Calculated properties

HSE06 predicts that CsAuF6 [R-3m] has a computed E_g of 4.75 eV.
PBEsol predicts that Ge substituting for Si (site 3 of 9) in SnSi3 [P3m1] (1 in 27) has an energy of substitution of -0.07 eV.
r2SCAN gives MgPb2S2Se [P-3m1] a formation energy of -0.94 eV/atom.
LDA gives a substitutional mercury impurity at the zinc site (Hg(Zn)) in CdZnSeTe [I212121] (1 out of 8) (remark: doubtful: it includes the strain energy of another functional's geometry) an energy of substitution of 0.74 eV.
HSE06 predicts that a neutral vacant zinc site (Va(Zn)) (site 1 of 4) in ordered Sr0.25Ca0.75Zn2 [P3m1] (36-atom supercell) has a density of states within about 0.4 eV of the Fermi energy of 0.408 states/eV per atom.
GAM gives Ti2Ta3NbMn6 [I4mm] a computed E_g of 0.00 eV.
r2SCAN gives La2InGe [Amm2] a cell volume per atom of 30.0 Å³ per atom.
BEEF-vdW predicts that a substitutional platinum impurity at the indium site (Pt(In)) in Ni3Sn-type Ni3In (1 out of 6) has a density of states within about 0.4 eV of the Fermi energy of 1.253 states/eV per atom, a DOS spin polarization near E_F of -19.60 % and a largest atomic spin magnetic moment of 0.199 Bohr magnetons.